First-principles data

Formula; Symmetry; Case; Theory; Remark; Result
NiSi2; Fm-3m; vacancy-mediated migration of Be, substituting for Si, as a complex with a vacant Si site; PBEsol on r2SCAN geometries; "not checked against measurements; an upper bound; activation energies built on it missed their lab check"; "migration barrier (in all three dimensions) 1.41 eV; top of the highest hop in which the guest moves (above the lowest guest-vacancy pair) 1.34 eV"
diffusion of the pair of substitutional Cu and a vacancy on Ta sites along the (10-13) twin boundary in WC-type TaN; -; -; DFT (PBEsol); not checked against measurements; "migration barrier (along [1-210]) 2.36 eV; migration barrier (along [30-3-2]) 5.68 eV"